DFT results

[optB88-vdW] magnesium cadmium zinc oxide MgCd2ZnO4 [R3m], neutral Mg-on-Cd antisite (MgCd) (site 2 of 2), supercell size: 32 atoms, reference: pure elements (remark: doubtful: it includes the strain energy of another functional's geometry): formation energy = -3.57 eV
[DFT (PBE)] GeSiO4 [P-42_1m], neutral Si-on-Ge antisite (SiGe), supercell size: 24 atoms, reference: pure elements (remark: doubtful: it includes the strain energy of another functional's geometry): formation energy = -3.04 eV
[WC] hafnium zirconium oxide Hf3ZrO8 [Amm2], neutral O vacancy (VO) (site 5 of 6), supercell size: 24 atoms, reference: pure elements (remark: doubtful: it includes the strain energy of another functional's geometry): formation energy = 6.45 eV
[DFT (PBEsol)] Ge3Si3N8 [R3], neutral Ge vacancy, 28-atom cell, from the pure elements: formation energy = 8.53 eV
[PET-OMat-S (machine-learned potential)] yttrium scandium nitride YSc4N5 [R-3m], neutral Sc vacancy (VSc) (site 2 of 2), supercell size: 30 atoms, reference: pure elements: formation energy = 9.12 eV
[rev-vdW-DF2] MoAsI [P63mc], neutral I-on-Mo antisite, 24-atom cell, from the pure elements: formation energy = 2.14 eV
[optB88-vdW] scandium indium nitride Sc4InN5 [R-3m], neutral N vacancy (VN) (site 2 of 3), supercell size: 30 atoms, reference: pure elements (remark: doubtful: it includes the strain energy of another functional's geometry): formation energy = 4.64 eV
[DFT (PBE)] Sn4Ge5Si5 [P1], neutral Li interstitial, 28-atom cell, from the pure elements (remark: doubtful: it includes the strain energy of another functional's geometry): formation energy = 0.21 eV
[PET-OMAD-S+D3(BJ) (machine-learned potential)] BiSb5Se3Te6 [Cm], neutral Cu interstitial defect (Cu_i), supercell size: 45 atoms, reference: pure elements: formation energy = 0.93 eV
[PET-MAD-S 1.6 (machine-learned potential)] hafnium tantalum niobium nitride HfTaNb4N6 [Pm], neutral N vacancy (VN) (next to 5 Nb and 1 Ta), supercell size: 24 atoms, reference: pure elements: formation energy = 1.96 eV
[DFT (r2SCAN)] hexagonal HfB2, neutral Hf vacancy (VHf), in the hafnium-rich limit, using a cell of 24 atoms: formation energy = 5.46 eV
[MACE-MPA-0 (machine-learned potential)] Li5SbO5 [C2/m], neutral H interstitial defect (H_i), supercell size: 44 atoms, reference: pure elements: formation energy = 0.59 eV
[DFT (PBE)] tungsten boride WB4 [Immm], neutral W vacancy (VW), biaxially strained by +1.5% in the (001) plane, supercell of 40 atoms, tungsten-rich (remark: doubtful: it includes the strain energy of another functional's geometry): formation energy = 4.33 eV
[DFT (PBE)] SnSi7C8 [Pm], neutral Si vacancy (site 1 of 7), 32-atom cell, from the pure elements: formation energy = 6.93 eV
[DFT (PBEsol)] Zr3TiN4 [P4/mmm], neutral Zr vacancy (site 2 of 2), under +0.75% of biaxial strain in the (001) plane, 32-atom cell, from the pure elements (remark: doubtful: it includes the strain energy of another functional's geometry): formation energy = 3.94 eV
[revPBE+D3(BJ)] PbGeC2 [P-4m2], neutral C vacancy (VC), supercell size: 32 atoms, reference: pure elements (remark: doubtful: it includes the strain energy of another functional's geometry): formation energy = 0.03 eV
[DFT (PBEsol)] CaAl2Si2 [P-3m1], neutral Ca vacancy, under +1% of biaxial strain in the (0001) plane, 30-atom cell, from the pure elements (remark: doubtful: it includes the strain energy of another functional's geometry): formation energy = 3.75 eV
[DFT (PBE)] GeC7 [P-43m], neutral Li interstitial defect (Li_i), in the germanium-rich limit, using a cell of 64 atoms (remark: doubtful): formation energy = 5.23 eV
[PET-OMat-S (machine-learned potential)] C14 YMg2, neutral Mg-on-Y antisite (MgY), in the yttrium-rich limit, using a cell of 36 atoms: formation energy = 0.30 eV
[SevenNet-l3i5+D3(BJ) (machine-learned potential)] 3R-MoS2 [R3m], neutral S vacancy (VS) (site 1 of 2), biaxially strained by +1.5% in the (0001) plane, supercell of 36 atoms, molybdenum-rich: formation energy = 1.58 eV
[DFT (PBEsol)] indium aluminum nitride In3AlN4 [Pm], neutral In-on-Al antisite (InAl), supercell size: 32 atoms, reference: pure elements: formation energy = 2.62 eV
[MACE-MPA-0 (machine-learned potential)] GeSi2 [C2/m], neutral Si-on-Ge antisite (SiGe), in the germanium-rich limit, using a cell of 36 atoms: formation energy = -0.01 eV
[DFT (PBE)] Ge2SiN4 [Pm], neutral Si-on-Ge antisite (SiGe) (site 2 of 4), supercell size: 28 atoms, reference: pure elements (remark: doubtful: it includes the strain energy of another functional's geometry): formation energy = -2.75 eV
[PBE+D3(BJ)] Ga3PAsSb [P3m1], neutral P-on-As antisite (PAs), supercell size: 24 atoms, reference: pure elements (remark: doubtful: it includes the strain energy of another functional's geometry): formation energy = -0.10 eV